Calculated properties

DFT (r2SCAN) predicts that an In atom (bonded to 5 O and 1 H; to 5 O without the defect; 1.79 Å from the defect) at interstitial H (charge -1; as H on metal; nearest metals In at 1.8 Å, In at 1.8 Å, Ga at 2.7 Å, Ga at 3.1 Å and In at 3.2 Å) in glassy InGaZnO4 (remark: such values missed their lab check, which had only other elements; a learned potential made the glass; usually not the lowest form at this charge) has a ¹¹⁵In quadrupolar coupling constant C_Q of -243 MHz and an electric field gradient asymmetry parameter of 0.63.
DFT (r2SCAN) gives an In atom (bonded to 5 O at 2.07 to 2.20 Å) in amorphous In-Ga-O with In:Ga = 1:1 (melt-quench model no. 2, without defects) (remark: such values missed their lab check, which had only other elements; a learned potential made the glass) a ¹¹⁵In quadrupolar coupling constant C_Q of 163 MHz and an electric field gradient asymmetry parameter of 0.62.
DFT (r2SCAN) gives an In atom (bonded to 6 O; to 5 O without the defect; 2.67 Å from the defect) at interstitial H (charge -1; as a hydroxyl; nearest metals In at 2.6 Å, In at 2.6 Å, Zn at 2.7 Å, In at 2.7 Å and In at 2.9 Å) in amorphous In-Zn-O with In:Zn = 1:1 (remark: such values missed their lab check, which had only other elements; a learned potential made the glass; it may ionize in a larger cell; metals trap two of the electrons, and in HSE06 such forms are almost never as stable as charge +1) a ¹¹⁵In quadrupolar coupling constant C_Q of -290 MHz and an electric field gradient asymmetry parameter of 0.75.
LAK on r²SCAN geometries gives an In atom (bonded to 6 O; 3.80 Å from the defect) at an O vacancy holding one H (charge -1; as H on metal; the missing O was bonded to 1 In, 1 Ga and 1 Zn; nearest metals Ga at 1.8 Å, Zn at 2.1 Å, In at 2.7 Å, In at 3.0 Å and Zn at 3.0 Å) in a-In–Ga–Zn–O with cation ratio In:Ga:Zn = 5:1:6 (remark: such values missed their lab check, which had only other elements; a learned potential made the glass; it may ionize in a larger cell; metals trap two of the electrons, and in HSE06 such forms are almost never as stable as charge +1; includes a lasting rearrangement of the glass) a ¹¹⁵In quadrupolar coupling constant C_Q of -123 MHz.
LAK on r²SCAN geometries gives an In atom (bonded to 6 O; to 7 O without the defect; 3.61 Å from the defect) at an O vacancy (charge 0; the missing O was bonded to 3 In and 1 Zn; nearest metals Zn at 1.8 Å, In at 1.9 Å, In at 2.1 Å, In at 2.2 Å and In at 3.6 Å) in amorphous In-Ga-Zn oxide (In:Ga:Zn = 2:1:1) (remark: such values missed their lab check, which had only other elements; a learned potential made the glass; includes a lasting rearrangement of the glass) a ¹¹⁵In quadrupolar coupling constant C_Q of -162 MHz.
LAK on r²SCAN geometries gives an In atom (neighbours O at 2.13, 2.15, 2.16 and 2.17 Å; H at 1.82 Å; nearest metal In at 3.17 Å; 1.82 Å from the defect) at an O vacancy holding one H (charge -1; as H on metal; the missing O was bonded to 3 In; nearest metals In at 2.1 Å, In at 2.2 Å, In at 2.3 Å, In at 2.6 Å and In at 3.6 Å) in a-In–Ga–Zn–O with cation ratio In:Ga:Zn = 10:1:1 (remark: such values missed their lab check, which had only other elements; a learned potential made the glass; it may ionize in a larger cell; metals trap two of the electrons, and in HSE06 such forms are almost never as stable as charge +1) a ¹¹⁵In quadrupolar coupling constant C_Q of 297 MHz and an electric field gradient asymmetry parameter of 0.13.
DFT (r2SCAN) gives an In atom (bonded to 5 O; to 6 O without the defect; 3.18 Å from the defect) at interstitial H (charge +1; as a hydroxyl; nearest metals Ga at 2.5 Å, In at 2.7 Å, Ga at 2.9 Å, Ga at 3.2 Å and In at 3.2 Å) in amorphous In-Ga-O with In:Ga = 3:1 (remark: such values missed their lab check, which had only other elements; a learned potential made the glass) a ¹¹⁵In quadrupolar coupling constant C_Q of -198 MHz and an electric field gradient asymmetry parameter of 0.55.
DFT (r2SCAN) gives an In atom (bonded to 5 O; to 4 O without the defect; 2.76 Å from the defect) at interstitial H (charge -1; as a hydroxyl; nearest metals In at 2.4 Å, In at 2.5 Å, In at 2.8 Å, In at 2.9 Å and In at 2.9 Å) in a-In–Ga–Zn–O with cation ratio In:Ga:Zn = 4:1:1 (remark: such values missed their lab check, which had only other elements; a learned potential made the glass; it may ionize in a larger cell; metals trap two of the electrons, and in HSE06 such forms are almost never as stable as charge +1; includes a lasting rearrangement of the glass) a ¹¹⁵In quadrupolar coupling constant C_Q of -128 MHz and an electric field gradient asymmetry parameter of 0.88.
HSE06 on r²SCAN geometries predicts that an In atom (bonded to 6 O; 3.14 Å from the defect) at interstitial H (charge -1; as a hydroxyl; nearest metals In at 2.4 Å, In at 2.5 Å, Ga at 2.9 Å, Ga at 2.9 Å and In at 3.1 Å) in a-In–Ga–Zn–O with cation ratio In:Ga:Zn = 4:2:3 (remark: such values missed their lab check, which had only other elements; a learned potential made the glass; it may ionize in a larger cell; metals trap two of the electrons, and in HSE06 such forms are almost never as stable as charge +1; includes a lasting rearrangement of the glass) has a ¹¹⁵In quadrupolar coupling constant C_Q of -52 MHz.
HSE06 on r²SCAN geometries predicts that an In atom (bonded to 6 O; to 4 O without the defect; 2.77 Å from the defect) at interstitial H (charge -1; as a hydroxyl; nearest metals Zn at 2.4 Å, Zn at 2.5 Å, In at 2.8 Å, In at 2.9 Å and In at 2.9 Å) in a-In–Ga–Zn–O with cation ratio In:Ga:Zn = 2:2:1 (remark: such values missed their lab check, which had only other elements; a learned potential made the glass; metals trap two of the electrons, and in HSE06 such forms are almost never as stable as charge +1; includes a lasting rearrangement of the glass) has a ¹¹⁵In quadrupolar coupling constant C_Q of -359 MHz.
HSE06 on r²SCAN geometries gives an In atom (bonded to 6 O at 2.16 to 2.35 Å) in amorphous In-Zn-O with In:Zn = 5:1 (melt-quench model no. 2, without defects) (remark: such values missed their lab check, which had only other elements; a learned potential made the glass) a ¹¹⁵In quadrupolar coupling constant C_Q of 150 MHz.
DFT (r2SCAN) predicts that an In atom (bonded to 6 O at 2.13 to 2.29 Å) in glassy In2O3 (melt-quench model no. 2, without defects) (remark: such values missed their lab check, which had only other elements; a learned potential made the glass) has a ¹¹⁵In quadrupolar coupling constant C_Q of -200 MHz and an electric field gradient asymmetry parameter of 0.39.